Computed values

optB88-vdW gives Mn4Pt2CuAu (C222, #21) a total magnetic moment per atom of 0.02 μB/atom.

PBEsol predicts that BaCdPt (P4/nmm, #129) (+2.4% biaxial strain in (001), no Poisson relaxation) has a calculated E_gap of 0.00 eV.

Experiment gives unstrained GeSe2 (amorphous) an optical gap of 2.2 eV (optical absorption). PBEsol gives GeSe2 (I-42d) (-1.5% biaxial strain in the (110) plane, other dimensions held) a calculated E_gap of 1.22 eV.

r2SCAN+SOC gives Hf2WAl2Ga (C2/m, #12) (+4.5% shear, axes [001] and [010]) an average DOS within approximately ±0.2 eV of the Fermi level of 0.558 states/eV per atom.